ordered Ge0.75Si0.25O2 (space group R-3, #148) ((10-10) biaxial strain, ε = -3%) was studied in r2SCAN, where its strain-induced change in total energy equals 32.48 meV per atom and its half-trace of the in-plane stress tensor (compression negative) equals -21.53 GPa.
TaNbN (space group Cm) (+1.6% uniaxial strain along [100], other dimensions held) was studied in MACE-MPA-0 (machine-learned potential), where its strain-induced change in total energy equals 4.428 meV per atom and its applied uniaxial stress (σ > 0 for tension) equals 6.388 GPa.
NaCuSe (space group P4/nmm, #129) ((110) biaxial strain, ε = +0.8%) was studied in PBE, where its strain-induced change in total energy equals 0.360 meV per atom and its half-trace of the in-plane stress tensor (compression negative) equals 0.408 GPa.
ZrNbO4 (space group P-4m2) (-1.5% biaxial strain in the (001) plane) was studied in PET-MAD-S 1.6 (machine-learned potential), where its strain-induced change in total energy equals 8.785 meV per atom and its half-trace of the in-plane stress tensor (compression negative) equals -8.778 GPa.
Within PBEsol, Cs2NaInCl6 (space group Fm-3m, #225) ((001) biaxial strain, ε = +0.8%) is found to have a strain-induced change in total energy of 0.371 meV per atom and a half-trace of the in-plane stress tensor (compression negative) of 0.365 GPa.
Within EDIP (force field), 21R-SiC (space group R3m, #160) ((0001) biaxial strain, ε = +3.6%) is found to have a strain-induced change in total energy of 40.45 meV per atom and a half-trace of the in-plane stress tensor (compression negative) of 16.60 GPa.
InGaZnO4 (space group R3m, #160) (uniaxial strain ∥ [0001]: -1.2%) was studied in PBEsol, where its strain-induced change in total energy equals 1.002 meV per atom and its applied uniaxial stress (σ > 0 for tension) equals -2.102 GPa.
ordered WS0.5Se1.5 (space group P3m1, #156) ((0001) biaxial strain, ε = +1.5%) was studied in PBE+D3(BJ), where its strain-induced change in total energy equals 6.380 meV per atom and its half-trace of the in-plane stress tensor (compression negative) equals 3.540 GPa.
Within PET-OMat-S (machine-learned potential), ScBa2BiO6 (space group P4/mmm) (+3% biaxial strain in the (001) plane) is found to have a strain-induced change in total energy of 21.00 meV per atom and a half-trace of the in-plane stress tensor (compression negative) of 6.804 GPa.
Within SevenNet-0 (machine-learned potential), In2Al4AsPSb4 (space group P3m1, #156) (under +3.38% shear between [1-100] and [11-20]) is found to have a strain-induced change in total energy of 1.840 meV per atom and a stress in shear of 0.593 GPa.
Within PBEsol, ferroelectric NaNO2 (under +4.5% shear between [001] and [100]) is found to have a strain-induced change in total energy of 0.418 meV per atom and a stress in shear of 0.218 GPa.
Mg2Zn5O7 (space group R3m, #160) ((10-10) biaxial strain, ε = +1%) was studied in r2SCAN, where its strain-induced change in total energy equals 1.415 meV per atom and its half-trace of the in-plane stress tensor (compression negative) equals 1.973 GPa.
Within PET-OMat-S (machine-learned potential), ordered CsAuBr2.5Cl0.5 (space group Fmm2, #42) ((001) biaxial strain, ε = +1.5%) is found to have a strain-induced change in total energy of 1.157 meV per atom and a half-trace of the in-plane stress tensor (compression negative) of 0.309 GPa.
KNaGeF6 (space group F-43m, #216) (biaxially strained by -1.5% in the (001) plane, cell otherwise fixed) was studied in PBEsol, where its strain-induced change in total energy equals 2.850 meV per atom and its half-trace of the in-plane stress tensor (compression negative) equals -1.549 GPa.
CaMgHfGe2 (space group Cmmm, #65) ((001) biaxial strain, ε = -2%) was studied in MACE-MPA-0 (machine-learned potential), where its strain-induced change in total energy equals 6.683 meV per atom and its half-trace of the in-plane stress tensor (compression negative) equals -2.646 GPa.
2H-GaSb ((10-10) biaxial strain, ε = +1%) was studied in r2SCAN, where its strain-induced change in total energy equals 2.052 meV per atom and its half-trace of the in-plane stress tensor (compression negative) equals 1.169 GPa.
ordered Ga0.75Al0.25N (space group Pmc21, #26) (uniaxial strain ∥ [100]: +3%) was studied in PET-OMAD-S (machine-learned potential), where its strain-induced change in total energy equals 8.232 meV per atom and its applied uniaxial stress (σ > 0 for tension) equals 7.829 GPa.
8H-ZnS (uniaxial strain ∥ [0001]: +4.5%) was studied in LDA, where its strain-induced change in total energy equals 14.54 meV per atom and its applied uniaxial stress (σ > 0 for tension) equals 5.528 GPa.
CuGaS2 (space group P3m1, #156) ((10-10) biaxial strain, ε = +2%) was studied in PBE, where its strain-induced change in total energy equals 5.726 meV per atom and its half-trace of the in-plane stress tensor (compression negative) equals 2.305 GPa.
Within PET-OMAD-S (machine-learned potential), In2GaTe2Se (space group P3m1, #156) ((0001) biaxial strain, ε = -4.5%) is found to have a strain-induced change in total energy of 22.60 meV per atom and a half-trace of the in-plane stress tensor (compression negative) of -3.100 GPa.
Within optB88-vdW, scheelite-type NaO4I (space group I41/a) (-3% biaxial strain in the (001) plane) is found to have a strain-induced change in total energy of 6.763 meV per atom and a half-trace of the in-plane stress tensor (compression negative) of -2.491 GPa.
Within MACE-MPA-0+D3(BJ) (machine-learned potential), wurtzite CdS (space group P63mc, #186) (under +6.75% shear between [11-20] and [0001]) is found to have a strain-induced change in total energy of 3.706 meV per atom and a stress in shear of 0.713 GPa.
tetrataenite (NiFe) (under +5.4% shear between [110] and [001]) was studied in CHGNet 0.3.0 (machine-learned potential), where its strain-induced change in total energy equals 6.084 meV per atom and its stress in shear equals 3.388 GPa.
Within PET-MAD-S 1.6 (machine-learned potential), Pb4Te3Se (space group Pm-3m) (-2% uniaxial strain along [110]) is found to have a strain-induced change in total energy of 1.324 meV per atom and an applied uniaxial stress (σ > 0 for tension) of -0.650 GPa.
Within CHGNet 0.3.0 (machine-learned potential), VOF (space group P21/c, #14) (uniaxial strain ∥ [001]: -0.5%) is found to have a strain-induced change in total energy of 0.116 meV per atom and an applied uniaxial stress (σ > 0 for tension) of -0.686 GPa.
Within MACE-MPA-0 (machine-learned potential), monoclinic HfO2 ((001) biaxial strain, ε = -1.5%) is found to have a strain-induced change in total energy of 6.492 meV per atom and a half-trace of the in-plane stress tensor (compression negative) of -5.937 GPa.
BaPbTi2O6 (space group Amm2, #38) (uniaxial strain ∥ [001]: -0.8%) was studied in MACE-MPA-0 (machine-learned potential), where its strain-induced change in total energy equals 0.322 meV per atom and its applied uniaxial stress (σ > 0 for tension) equals -0.975 GPa.
Within Stillinger-Weber (force field), CdZn5S3Se3 (space group P3m1, #156) (under +2.25% shear between [1-100] and [11-20]) is found to have a strain-induced change in total energy of 1.197 meV per atom and a stress in shear of 0.748 GPa.
B1 CaS (uniaxial strain ∥ [001]: +1%) was studied in PBE, where its strain-induced change in total energy equals 0.738 meV per atom and its applied uniaxial stress (σ > 0 for tension) equals 1.087 GPa.
ordered Mg0.5Hg0.5Se (space group P3m1, #156) (uniaxial strain ∥ [1-100]: -1.5%) was studied in PBEsol, where its strain-induced change in total energy equals 0.772 meV per atom and its applied uniaxial stress (σ > 0 for tension) equals -0.578 GPa.
Ge2BiSbTe5 (space group Cm, #8) ((001) biaxial strain, ε = -1.5%) was studied in PET-MAD-S 1.6 (machine-learned potential), where its strain-induced change in total energy equals 4.901 meV per atom and its half-trace of the in-plane stress tensor (compression negative) equals -1.200 GPa.
A 2D slab of ordered HfTe1.5S1.5 (under an in-plane biaxial strain of +1%) was studied in PET-MAD-S 1.6 (machine-learned potential), where its strain-induced change in total energy equals 0.958 meV per atom and its mean in-plane 2D stress (positive = tensile) equals 0.528 N/m.